Calculated properties

HSE06 gives a carbon–carbon defect pair (C_Si–C_Si) in beta-Si3N4 (charge +1, spin 1/2, about Cs symmetry, nucleus: Si with 4 N at 1.72 to 1.76 Å, 3.11 Å from the atom with the most spin, mean of 2 alike) (remark: the isotropic part lacks core polarization) a ²⁹Si isotropic hf coupling (A_xx + A_yy + A_zz)/3 of 2.93 MHz and a b(²⁹Si) (A∥ = a + 2b) of -0.59 MHz. PBEsol on HSE06 geometries gives magnesium at a substitutional site (Mg_Si) in diamond cubic Si (Fd-3m) (charge +1, spin 3/2, about Td symmetry, nucleus: Si with 4 Si at 2.35 to 2.36 Å, 7.73 Å from the atom with the most spin, mean of 12 alike) (remark: a mean over unlike nuclei or directions; the isotropic part lacks core polarization) a ²⁹Si isotropic hf coupling (A_xx + A_yy + A_zz)/3 of -1.70 MHz and a b(²⁹Si) (A∥ = a + 2b) of -0.78 MHz. r2SCAN on HSE06 geometries gives a cobalt-on-silicon substitution (Co_Si) in 4H-SiC (4H polytype, charge 0, spin 1/2, on the hexagonal site of Si, about Cs symmetry, nucleus: Si with 4 C at 1.88 to 1.89 Å, 3.12 Å from the atom with the most spin, mean of 3 alike) (remark: may be spin-contaminated; the isotropic part lacks core polarization) a ²⁹Si isotropic hf coupling (A_xx + A_yy + A_zz)/3 of -20.7 MHz and a b(²⁹Si) (A∥ = a + 2b) of -1.78 MHz. HSE06 predicts that an oxygen–vacancy defect pair (O_N–Vac_N) in N2 O1 Si2 (Cmc21) (charge +1, spin 1/2, about C1 symmetry, nucleus: Si with 1 O at 1.63 Å and 1 N at 1.74 Å, 2.56 Å from the atom with the most spin) (remark: this charge is never the stable one; the isotropic part lacks core polarization) has a ²⁹Si isotropic hf coupling (A_xx + A_yy + A_zz)/3 of 49.5 MHz and a b(²⁹Si) (A∥ = a + 2b) of -27.3 MHz. DD-PBE0 on HSE06 geometries gives a vacancy of Si next to interstitial H in α-quartz SiO2 (P3221) (charge 0, spin 1/2, about C1 symmetry, nucleus: Si with 4 O at 1.60 to 1.62 Å, 3.6 Å from the atom with the most spin) (remark: the isotropic part lacks core polarization) a ²⁹Si isotropic hf coupling (A_xx + A_yy + A_zz)/3 of -0.17 MHz and a b(²⁹Si) (A∥ = a + 2b) of -0.30 MHz.